Crystal	Space group	Case	Functional	Result
Ga₆InSb₇	No. 1	neutral vacancy on the Ga sublattice (site 5 of 6), 28-atom cell, from the pure elements	PET-OMAD-S+D3(BJ) (machine-learned potential)	formation energy 1.86 eV
CdSnAsSb	Cc	(010) surface, 13.4 Å film	HSEsol	ionization potential 5.12 eV
CdNa₂Br₃Cl	No. 38	-	PBEsol	crystal density 3.666 g/cc; average nearest-neighbour interatomic distance 2.743 Å; lattice parameter a 4.043 Å; b lattice parameter 11.39 Å; lattice parameter c 8.526 Å; Br–neighbour distance averaged over the 4 closest atoms 2.886 Å
Zr₂MgN	No. 160	-	PBEsol	average DOS within approximately ±0.2 eV of the Fermi level 0.695 states/eV per atom; Fermi-surface average of vF 3.243 10⁵ m/s; G_Hill 51.77 GPa; Young's modulus E in the Hill approximation 132.3 GPa; single-crystal elastic constant C11 189.5 GPa; single-crystal elastic constant C12 52.10 GPa